DFT-LDA run on α-CO (P213) finished: volume = 17.0 Å³/atom
HSE run on AlB₄P₃As₂ (R3m), P = 6 GPa finished: volume = 13.4 Å³/atom
GGA-PBEsol run on Tl₂PbBr₂I₂ (C2/m) finished: volume = 37.2 Å³/atom
r²SCAN run on AgAl₅ (C2/m) finished: volume = 16.3 Å³/atom